{"compound": "gaseous Ca(C14H23)2(thf) (C14H23 has SMILES CC(C)c1cc(C(C)C)c(C(C)C)[cH-]1)", "system": "from the solid, SG C2/c, 2 formula units in the primitive cell, packing transferred from the Sr analogue (hypothetical)", "method": "rev-vdW-DF2", "lowest harmonic vibrational wavenumber [cm^-1]": 17}